Calculated properties

compound & symmetry & system & experiment & functional & result \\
\hline
cubic Sb3Tb4Te & Pm-3m, #221 & - & - & r²SCAN+rVV10 & ρ 7.98 g cm⁻³; signed distance to the hull of all other phases (positive above) 5 meV atom⁻¹; total DOS at the Fermi energy 0.23 per eV per atom \\
orthorhombic As3Nb4 & Cmcm, #63 & - & - & r²SCAN & ρ 8.08 g cm⁻³; signed distance to the hull of all other phases (positive above) 24 meV atom⁻¹; crystal binding energy relative to isolated atoms 5.61 eV atom⁻¹; total DOS at the Fermi energy 0.50 per eV per atom \\
hexagonal AuMg3 & P6_3/mmc, #194 & - & - & r²SCAN & ρ 5.59 g cm⁻³; signed distance to the hull of all other phases (positive above) 19 meV atom⁻¹; crystal binding energy relative to isolated atoms 2.55 eV atom⁻¹; total DOS at the Fermi energy 0.27 per eV per atom \\
monoclinic GePtSr2 & P2_1/m, #11 & - & - & r²SCAN+rVV10 & ρ 6.56 g cm⁻³; signed distance to the hull of all other phases (positive above) 25 meV atom⁻¹; crystal binding energy relative to isolated atoms 4.32 eV atom⁻¹; total DOS at the Fermi energy 0.28 per eV per atom \\
orthorhombic Nb36PdSi23 & Pmm2, #25 & spin polarisation off & - & r²SCAN & ρ 7.11 g cm⁻³; crystal binding energy relative to isolated atoms 6.41 eV atom⁻¹; total DOS at the Fermi energy 0.551 per eV per atom \\
ZnIn2As2Se & Imm2 & - & - & r²SCAN & ρ 5.44 g cm⁻³; signed distance to the hull of all other phases (positive above) 34 meV atom⁻¹; crystal binding energy relative to isolated atoms 2.93 eV atom⁻¹ \\
tetragonal CaMgSb & P4/nmm, #129 & - & - & GGA-PBEsol & ρ 3.92 g cm⁻³; signed distance to the hull of all other phases (positive above) 138 meV atom⁻¹; total DOS at the Fermi energy 0.77 per eV per atom \\
monoclinic Ca3Co2O12V3 & C2/c, #15 & - & - & r²SCAN+U & ρ 4.02 g cm⁻³; signed distance to the hull of all other phases (positive above) -20 meV atom⁻¹ \\
triclinic Cu2GeS2Te2Zn & P1, #1 & - & - & r²SCAN & ρ 5.39 g cm⁻³; signed distance to the hull of all other phases (positive above) 55 meV atom⁻¹; crystal binding energy relative to isolated atoms 3.31 eV atom⁻¹ \\
hexagonal InSeY2 & P6_3/mmc, #194 & - & - & r²SCAN+rVV10 & ρ 5.81 g cm⁻³; signed distance to the hull of all other phases (positive above) 70 meV atom⁻¹; crystal binding energy relative to isolated atoms 4.79 eV atom⁻¹; total DOS at the Fermi energy 0.59 per eV per atom \\
orthorhombic AuNiO4Rb2 & Amm2, #38 & - & - & r²SCAN & ρ 4.93 g cm⁻³; signed distance to the hull of all other phases (positive above) 19 meV atom⁻¹; crystal binding energy relative to isolated atoms 3.71 eV atom⁻¹ \\
Rb2TeO3 & C2/m & - & - & r²SCAN & ρ 4.10 g cm⁻³; signed distance to the hull of all other phases (positive above) 11 meV atom⁻¹; crystal binding energy relative to isolated atoms 3.65 eV atom⁻¹ \\
SrRhSb & Pnma & - & - & r²SCAN+rVV10 & ρ 7.41 g cm⁻³; signed distance to the hull of all other phases (positive above) 41 meV atom⁻¹; crystal binding energy relative to isolated atoms 4.34 eV atom⁻¹; total DOS at the Fermi energy 0.59 per eV per atom \\
orthorhombic IrLaSb & Pnma, #62 & - & - & r²SCAN & ρ 10.72 g cm⁻³; signed distance to the hull of all other phases (positive above) 43 meV atom⁻¹; crystal binding energy relative to isolated atoms 5.51 eV atom⁻¹; total DOS at the Fermi energy 0.57 per eV per atom \\
hexagonal PdYZn & P-62m, #189 & - & - & r²SCAN & ρ 7.40 g cm⁻³; signed distance to the hull of all other phases (positive above) 13 meV atom⁻¹; crystal binding energy relative to isolated atoms 3.99 eV atom⁻¹; total DOS at the Fermi energy 0.72 per eV per atom \\
β-AsLiSe2 & - & - & - & r²SCAN+rVV10 & ρ 4.54 g cm⁻³; signed distance to the hull of all other phases (positive above) -22 meV atom⁻¹; crystal binding energy relative to isolated atoms 3.16 eV atom⁻¹ \\
triclinic Cu7GeZn4 & P-1, #2 & - & - & r²SCAN+rVV10 & ρ 8.79 g cm⁻³; signed distance to the hull of all other phases (positive above) 35 meV atom⁻¹; crystal binding energy relative to isolated atoms 3.36 eV atom⁻¹; total DOS at the Fermi energy 0.24 per eV per atom \\
CdZn3O4 & P3m1 & - & - & r²SCAN & ρ 6.02 g cm⁻³; signed distance to the hull of all other phases (positive above) 55 meV atom⁻¹; crystal binding energy relative to isolated atoms 3.57 eV atom⁻¹ \\
CaMg2As2 & P-3m1 & - & density 3.4 g/cm³ (Al2CaSi2 type, X-ray density) & r²SCAN+rVV10 & ρ 3.43 g cm⁻³; signed distance to the hull of all other phases (positive above) -112 meV atom⁻¹; crystal binding energy relative to isolated atoms 3.53 eV atom⁻¹ \\
YTaPt6 & P4/mmm & - & - & r²SCAN & ρ 18.23 g cm⁻³; signed distance to the hull of all other phases (positive above) 6 meV atom⁻¹; crystal binding energy relative to isolated atoms 6.67 eV atom⁻¹; total DOS at the Fermi energy 0.13 per eV per atom \\
CsCl-type MgRh & Pm-3m, #221 & - & - & r²SCAN & ρ 7.16 g cm⁻³; signed distance to the hull of all other phases (positive above) -59 meV atom⁻¹; crystal binding energy relative to isolated atoms 4.04 eV atom⁻¹; total DOS at the Fermi energy 0.45 per eV per atom \\
Mg2TeSe & I-42d & - & - & r²SCAN+rVV10 & ρ 3.59 g cm⁻³; signed distance to the hull of all other phases (positive above) 22 meV atom⁻¹; crystal binding energy relative to isolated atoms 3.44 eV atom⁻¹ \\
tetragonal BeSb2Sn & I-42d, #122 & - & - & r²SCAN+rVV10 & ρ 5.54 g cm⁻³; signed distance to the hull of all other phases (positive above) -18 meV atom⁻¹; crystal binding energy relative to isolated atoms 3.26 eV atom⁻¹ \\
Be8Cd7SnGe16P32 & I-4 & no spin & - & r²SCANh & ρ 4.10 g cm⁻³ \\